crystal & symmetry & system & functional & remark & result \\
\hline
NbSnS2Se2 & P-3m1 & -1.2% biaxial strain in the (0001) plane & DFT (r2SCAN) & - & density of states within about 0.2 eV of the Fermi level 0.342 states/eV per atom \\
Be2ScWS3O3 & P1 & - & r²SCAN+D3(BJ)-ATM & doubtful: a missing or small moment may come from starting with too little spin, or none & density of states within about 0.2 eV of the Fermi level 0.416 states/eV per atom \\
monoclinic Al$_{3}$BN$_{2}$Sb$_{2}$ & Cm & - & DFT-LDA & - & density of states within about 0.2 eV of the Fermi level 0.226 states/eV per atom \\
orthorhombic TiGaSi & Cmcm & at 9 GPa & DFT-LDA & - & density of states within about 0.2 eV of the Fermi level 0.473 states/eV per atom \\
NiCu2 & P-3m1 & - & SCAN & - & density of states within about 0.2 eV of the Fermi level 0.568 states/eV per atom; mean Fermi velocity 4.999 10⁵ m/s \\
Nb6TaZn & I4/mmm & - & DFT (r2SCAN) & - & density of states within about 0.2 eV of the Fermi level 1.154 states/eV per atom \\
hexagonal BaNiCuSi & P6$_{3}$mc & - & revTPSS & - & density of states within about 0.2 eV of the Fermi level 0.552 states/eV per atom \\
C49 HfSi$_{2}$ & - & - & DFT (PBEsol) & - & density of states within about 0.2 eV of the Fermi level 0.234 states/eV per atom \\
tetragonal Hf$_{2}$RhCu$_{3}$ & P4mm & at 16 GPa & vdW-DF3-opt1 & - & density of states within about 0.2 eV of the Fermi level 0.484 states/eV per atom \\
TiMo3 & P4/mmm & - & DFT (PBEsol) & - & density of states within about 0.2 eV of the Fermi level 0.691 states/eV per atom; mean Fermi velocity 5.923 10⁵ m/s; shear modulus (Hill average) 94.35 GPa; Young's modulus (Hill average) 249.2 GPa; elastic constant C11 404.6 GPa; elastic constant C12 156.7 GPa \\
rhombohedral Hf$_{2}$WAl$_{3}$ & R$\bar{3}$m & - & DFT (r2SCAN) & - & density of states within about 0.2 eV of the Fermi level 0.573 states/eV per atom; Drude plasma energy (mean over directions) 4.012 eV; Drude plasma energy (in the basal plane) 3.419 eV; Drude plasma energy (along c) 4.992 eV; resistivity times mean free path, ρλ (mean over directions) 14.43 10⁻¹⁶ Ω m²; resistivity times mean free path, ρλ (in the basal plane) 18.61 10⁻¹⁶ Ω m² \\
rhombohedral BaIrGe$_{2}$ & R$\bar{3}$m & - & DFT-LDA & - & density of states within about 0.2 eV of the Fermi level 0.594 states/eV per atom; mean Fermi velocity 4.189 10⁵ m/s; shear modulus (Hill average) 34.40 GPa; Young's modulus (Hill average) 91.94 GPa; elastic constant C11 171.9 GPa; elastic constant C12 91.59 GPa \\
orthorhombic Mo$_{2}$RhCo & Pmmm & +2.4% uniaxial strain along [001] & hybrid DFT (HSE06) & - & density of states within about 0.2 eV of the Fermi level 0.395 states/eV per atom; mean Fermi velocity 6.826 10⁵ m/s; energy relative to the unstrained cell 11.05 meV/atom; uniaxial stress, positive in tension 10.75 GPa \\
hexagonal MoIr$_{3}$ & P6$_{3}$/mmc & +1.2% biaxial strain in the (11-20) plane & OFR2 & - & density of states within about 0.2 eV of the Fermi level 0.616 states/eV per atom; energy relative to the unstrained cell 9.041 meV/atom; mean in-plane stress, positive in tension 8.652 GPa \\
trigonal VPtTe$_{4}$ & P$\bar{3}$m1 & - & DFT-LDA & - & density of states within about 0.2 eV of the Fermi level 0.589 states/eV per atom; spin polarisation near the Fermi level 67.74 %; largest spin moment on one atom 1.463 μB \\
tetragonal TaNi$_{2}$Al$_{3}$ & P4/mmm & - & GAM & - & density of states within about 0.2 eV of the Fermi level 0.388 states/eV per atom; shear modulus (Hill average) 95.04 GPa; Young's modulus (Hill average) 238.0 GPa; elastic constant C11 282.4 GPa; elastic constant C12 77.38 GPa; elastic constant C13 128.8 GPa \\